At the r2SCAN meta-GGA level, ZrNiRu2B (P4/mmm) (remark: metallic, and in good metals electrons carry most of the heat) shows a Pugh ratio (K/G) of 1.96, a longitudinal sound velocity vL of 6.53 km s⁻¹, a transverse wave speed cT of 3.60 km s⁻¹, an average sound velocity of 4.01 km s⁻¹, a Debye characteristic temperature of 506 K and a minimum lattice thermal conductivity of 1.4 W/mK. According to r2SCAN meta-GGA, Nb3CuAl3Si2 (P-62m) (remark: metallic, and in good metals electrons carry most of the heat) has a Pugh ratio (K/G) of 2.06, a longitudinal sound velocity vL of 6.91 km s⁻¹, a transverse wave speed cT of 3.75 km s⁻¹, an average sound velocity of 4.19 km s⁻¹, a Debye characteristic temperature of 508 K and a minimum lattice thermal conductivity of 1.3 W/mK.